Computed values

| Compound | Space group | Case | expt. | Method | Remark | Result |
|---|---|---|---|---|---|---|
| Nb$_{6}$InBi (111) surface | Pm-3, No. 200 | - | - | r2SCAN | - | WF 3.78 eV |
| Hf$_{2}$AlN MAX phase | P6$_{3}$/mmc, No. 194 | - | - | r2SCAN | - | modulus of elasticity in shear 120 GPa; modulus of elasticity in tension 290 GPa |
| CaLa2HfO6 | R-3 | - | - | HSE06 | - | calculated smallest valence-to-conduction band separation at the same k-point 6.13 eV; calculated density 6.64 g/cm^3; formation energy ΔE$_{cp}$ relative to the most competing phases 43 meV atom⁻¹ |
| Ba$_{2}$AlSi (010) surface | Amm2, No. 38 | - | - | r2SCAN | - | non-dissociative NH$_{3}$ adsorption energy with the r2SCAN functional -0.77 eV |
| Ca$_{2}$Bi$_{10}$O$_{17}$ | P1, No. 1 | - | - | G0W0 from r²SCAN (with r²SCAN's spin-orbit coupling added) | - | calculated minimum direct band gap (G0W0+SOC) 3.59 eV; calculated E$_{g}$,dir − E$_{g}$ (G0W0+SOC) 0.07 eV |
| FeGa$_{2}$(PO$_{4}$)$_{3}$ | C2, No. 5 | - | - | r²SCAN+U | - | calculated density 3.37 g/cm^3; formation energy ΔE$_{cp}$ relative to the most competing phases 6 meV atom⁻¹ |
| Cd$_{3}$TeS$_{2}$ | Fdd2, No. 43 | - | - | HSE06 | - | volume per atom 28.4 A^3/atom |
| wurtzite GaAs | P63mc | - | GaAs (F-43m): density 5.32 g/cm³ (semi-insulating), cohesive energy 3.26 eV per atom (bulk 3D crystal) | r2SCAN | - | calculated density 5.28 g/cm^3; formation energy ΔE$_{cp}$ relative to the most competing phases 11 meV atom⁻¹; cohesive energy E$_{c}$ 3.30 eV atom⁻¹ |
| Y$_{5}$W$_{2}$O$_{12}$ | C2/m, No. 12 | - | - | r²SCAN+U | - | calculated density 6.63 g/cm^3; formation energy ΔE$_{cp}$ relative to the most competing phases 26 meV atom⁻¹ |
| BaAg$_{2}$SnS$_{4}$ | I222, No. 23 | gap: HSE06, wavelength: 589, thickness: 500 | - | r²SCAN with independent particles and HSE06's gap, where absorption reaches 1 per μm | by direct transitions alone, 1.40 eV above the indirect gap | optical absorption edge taken at α = 1 μm⁻¹ 2.80 eV |
| La$_{3}$Pt$_{4}$In$_{7}$ (112) surface | C2/m, No. 12 | - | - | r²SCAN+rVV10 | - | surface energy σ 1.07 J/m2 |
| BaZnO2 | P3121 | - | - | HSE06 | - | calculated bandgap 3.98 eV |
| Co3Ni5 | Cmmm | - | - | r2SCAN | - | volume per atom 10.6 A^3/atom |
| BaMgP2O7 | P21/c | (10-1) surface | - | r2SCAN | - | surface energy σ 0.78 J/m2 |
| Ag2CdSnSe3S | Cm | interstitial S | - | the study of a defect (r²SCAN+rVV10, against HSE06's band edges) | - | ΔH$_{f}$ of the defect at E$_{F}$ = E$_{VBM}$ + E$_{g}$/2 in its most favorable growth limit 1.35 eV; formation energy of the interstitial with the Fermi level at midgap, referenced to the pure element 1.18 eV |
| La2Ni12P7 | P-6 | (12-31) surface, no spin | - | r2SCAN | - | surface energy σ 1.17 J/m2 |
| CsYZnTe$_{3}$ | Cmcm, No. 63 | - | - | HSE06 | - | calculated bandgap 2.18 eV |
| Cs$_{2}$PbBi$_{2}$ | C2/m, No. 12 | - | - | r²SCAN+rVV10 | - | magnetization M 0.00 μB/atom |
| Zr$_{10}$Ga$_{3}$Bi$_{3}$ | P-62m, No. 189 | - | - | r2SCAN | - | incompressibility 111 GPa |
| SiAs$_{2}$Se$_{4}$ (001) surface | Cm, No. 8 | - | - | r²SCAN+rVV10 | - | surface energy σ 0.17 J/m2 |
| HfTa$_{2}$C$_{2}$ | Immm, No. 71 | cobalt at an interstitial site | - | r2SCAN | - | binding energy of a single interstitial Co atom -2.55 eV; change in cell volume induced by one extra cobalt atom 9.7 Å³; change in total cell magnetisation on addition of one cobalt atom 0.00 Bohr magnetons |
| Ba$_{2}$SnS$_{4}$ | P2$_{1}$/c, No. 14 | - | density 4.09 g/cm³ (α, modified β-K2SO4 type) | r2SCAN | - | calculated density 4.21 g/cm^3; formation energy ΔE$_{cp}$ relative to the most competing phases -7 meV atom⁻¹; cohesive energy E$_{c}$ 4.42 eV atom⁻¹ |
| TmCu2Si2 | I4/mmm | (101) surface | - | r2SCAN | - | surface energy σ 1.73 J/m2 |
| Sr$_{7}$BiW$_{16}$O$_{48}$ | P1, No. 1 | - | - | r²SCAN+U | - | modulus of elasticity in shear 41 GPa; modulus of elasticity in tension 107 GPa |
| AgSbSeO$_{2}$F$_{6}$ | P2$_{1}$/c, No. 14 | - | - | HSE06 | - | calculated smallest valence-to-conduction band separation at the same k-point 3.09 eV |
| chalcopyrite CdGeAs2 | I-42d | - | - | r²SCAN+rVV10 | - | volume per atom 24.9 A^3/atom |
| Y$_{2}$ScN$_{3}$ | P-3m1, No. 164 | copper at an interstitial site | - | a hydrogen-like model (on r²SCAN's band mass) | a hydrogen-like estimate | donor ionization energy 0.00 eV; deepest defect energy level (above the VBM or below the CBM, whichever is closer) 0.00 eV |
| LaNiZn | P-62m, No. 189 | - | - | r2SCAN | - | magnetization M 0.00 μB/atom |
| MgAuF$_{5}$ | P-1, No. 2 | - | - | r2SCAN | - | volume per atom 13.6 A^3/atom |
| LaTh$_{2}$As$_{3}$ | C2/m, No. 12 | - | - | r²SCAN+rVV10 | - | enthalpy of formation -1.70 eV atom⁻¹ |
| In$_{2}$Ga$_{3}$P$_{3}$S$_{3}$ | Pmm2, No. 25 | - | - | the study of doping limits (r²SCAN, against HSE06's band edges) | - | n-type dopability limit below the conduction-band minimum (CBM) 0.102 eV; p-type doping limit above the VBM 0.70 eV |
| TcFe3Al2 | Cmmm | - | - | r2SCAN | - | maximum magnetic moment on an individual atom 2.91 Bohr magnetons; saturation magnetic polarisation J$_{s}$ 0.00 T; Fermi-level spin polarization magnitude 0.00 %; magnetic energy difference ΔE = E$_{other}$ − E$_{FM}$ (lowest-energy other order) -21 meV per magnetic atom |